Calculated properties

monazite-type VNdO₄ by r2SCAN => shear modulus 47 GPa, Young's modulus 123 GPa
Al₃Zr₂Hf₂C₆ (space group P6₃/mmc) by r2SCAN => density 7.29 g/cm³, energy above competing phases 0 meV/atom, cohesive energy 6.97 eV/atom, states at Fermi level 0.07 per eV per atom
cubic N₂O₄ by HSE06 => computed band gap 4.41 eV
TaScO₄ (space group I4₁/a), (110) facet by r2SCAN => ionization potential 7.88 eV
Ga₂BeO₄ (space group R3̄), temperature: 300 by r2SCAN => lattice thermal conductivity in its best direction at 300 K by the Boltzmann equation in r2SCAN 19.38 W/(m K), mean lattice thermal conductivity with one isotope of each element at 300 K by the Boltzmann equation in r2SCAN 14.29 W/(m K), share of the heat-carrying phonons' scattering that is by four-phonon collisions at 300 K by the Boltzmann equation in r2SCAN 5.1 %, free path beyond which half of the heat is carried at 300 K by the Boltzmann equation in r2SCAN 105.6 nm, lattice thermal conductivity along a at 300 K by the Boltzmann equation in r2SCAN 11.54 W/(m K), lattice thermal conductivity along b at 300 K by the Boltzmann equation in r2SCAN 11.54 W/(m K)
Sc₂NaAsS₂ (space group R3m) by r2SCAN => density 3.38 g/cm³, energy above competing phases 37 meV/atom, cohesive energy 4.82 eV/atom
GaHg₂Mg₅ (space group I4/mcm), (110) facet by r2SCAN => surface energy 0.75 J/m²
GaSbCl6 (space group P21/c) by HSE06+D3 => computed least direct gap 4.83 eV, density 2.98 g/cm³, energy above competing phases -6 meV/atom
Pt₄TeSe₃ (space group R3m) by vdW-DF3-opt2 => net magnetic moment 0.00 μB per atom
CoLuH₃ (space group Cmcm) by r2SCAN => largest atomic moment 0.98 μB, magnetisation 0.00 T, lead of parallel spins over the best other order -108 meV per magnetic atom
Sc₂Tl₂TeSe₃ (space group R3m), temperature: 300 by Boltzmann equation in PET-MAD, on a structure that the potential relaxed and DFT didn't => share of the lattice thermal conductivity that is tunnelling between modes at 300 K by the Boltzmann equation in a learned potential 9.00 %, share of the heat-carrying phonons' scattering that is by four-phonon collisions at 300 K by the Boltzmann equation in a learned potential 18.0 %, free path beyond which half of the heat is carried at 300 K by the Boltzmann equation in a learned potential 4.2 nm, lattice thermal conductivity along a at 300 K by the Boltzmann equation in a learned potential 1.46 W/(m K), lattice thermal conductivity along b at 300 K by the Boltzmann equation in a learned potential 1.46 W/(m K), lattice thermal conductivity along c at 300 K by the Boltzmann equation in a learned potential 0.60 W/(m K)
Sr2Rh3Ir2B4 (space group F222) by r2SCAN => formation energy -0.67 eV per atom
Ta₂MgS₄ (space group Pnnm), wavelength: 193 by HSE06 with independent particles => absorption coefficient at 193 nm on HSE06's bands 103.94 per μm, electronic permittivity by independent particles on HSE06's bands 10.16
Co₃Nb₂MgSb₃ (space group Imm2) by r2SCAN => formation energy -0.40 eV per atom
In₂Zn₄O₇ (space group P6₃/mmc) by r2SCAN+rVV10 => formation energy -1.68 eV per atom
Hf₂O₂F₆ (space group Cmmm) by the Bethe-Salpeter equation for an X-ray absorption spectrum (on r2SCAN's bands) => cross-section at the first peak of the O K edge by the Bethe-Salpeter equation 6.09 Mb
Si₅As₃H₃ (space group P6₃) by r2SCAN => density 2.45 g/cm³, cohesive energy 3.57 eV/atom
Ca3YCuSi7 (space group P-6m2) by r2SCAN => volume 19.7 Å³ per atom
ScLuCs₆B₄O₁₂ (space group P1), temperature: 300 by Boltzmann equation in PET-MAD, on a structure that the potential relaxed and DFT didn't => share of the lattice thermal conductivity that is tunnelling between modes at 300 K by the Boltzmann equation in a learned potential 49.44 %, share of the heat-carrying phonons' scattering that is by four-phonon collisions at 300 K by the Boltzmann equation in a learned potential 16.8 %, free path beyond which half of the heat is carried at 300 K by the Boltzmann equation in a learned potential 10.5 nm, lattice thermal conductivity along a at 300 K by the Boltzmann equation in a learned potential 0.56 W/(m K), lattice thermal conductivity along b at 300 K by the Boltzmann equation in a learned potential 0.51 W/(m K), lattice thermal conductivity along c at 300 K by the Boltzmann equation in a learned potential 0.34 W/(m K)
Cr₇LaO₁₂ (space group Im3̄) by r2SCAN => formation energy -2.45 eV per atom
PbSb2O6-type SrSb₂O₆ (space group P3̄1m), bands: hse06, direction: fastest, kelvin: 300, field: 300, length: 50 by ensemble Monte Carlo (on r2SCAN's valleys corrected by HSE06) => maximum drift velocity of electrons 1.93 10⁷ cm/s, field at which electrons reach 90% of their maximum velocity 480 kV/cm, drift velocity of electrons at 300 kV/cm 1.34 10⁷ cm/s, mean energy of electrons at 300 kV/cm 0.084 eV, mean velocity of electrons over their first 50 nm at 300 kV/cm 1.30 10⁷ cm/s, electron mobility along the field by Monte Carlo 88 cm²/(V s)
Cd₃HgSe₄ (space group Pmn2₁), (210) facet by r2SCAN+rVV10 => surface energy 0.38 J/m²
Ge₂TeSe (space group R3̄m) by G0W0 from r2SCAN => complexity factor of the electrons by G0W0 2, electron mass by G0W0, in the lightest direction 0.12 mₑ, assured complexity factor of the electrons by G0W0 1.5, assured density-of-states mass of the electrons by G0W0 0.19 mₑ
Ti₄LaBa₂TlO₁₂ (space group Amm2) by r2SCAN => volume 12.9 Å³ per atom
Mn₃Ni₅O₁₂ (space group R3̄) by r2SCAN+U => volume 9.4 Å³ per atom
Al₆Au₂Pt (space group I4/mcm) by r2SCAN => volume 16.9 Å³ per atom
CuNdCsTe₃ (space group Cmcm) by optB86b-vdW => states at Fermi level 0.67 per eV per atom
Al₂Cs₂OSe₃ (space group P1̄) by r2SCAN => volume 32.3 Å³ per atom
BeZn₃B₆O₁₃ (space group R3m) by PBEsol => volume 8.6 Å³ per atom
Al₂Ba₃Sb₄ (space group Pnma) by HSE06 => computed band gap 1.08 eV
Cu2CdSiS4 (space group I-42m), temperature: 600, bands: hse06, carriers: holes, doping: 21 by AMSET (r2SCAN's bands fitted to HSE06's, with spin-orbit coupling) => mobility of holes at 600 K by AMSET 7 cm²/(V s), mobility of holes at 600 K by AMSET along the second-best axis 7 cm²/(V s), share of polar phonons in the pure crystal's scattering of holes at 600 K 96 %, rate at which polar phonons scatter holes in the pure crystal at 600 K 185.1 per ps, mobility with 10²¹ holes per cm³ at 600 K by AMSET 17 cm²/(V s), conductivity with 10²¹ holes per cm³ at 600 K by AMSET 2699 S/cm
Nb₂Ti₂Te (space group P4/nmm) by r2SCAN+rVV10 => volume 19.8 Å³ per atom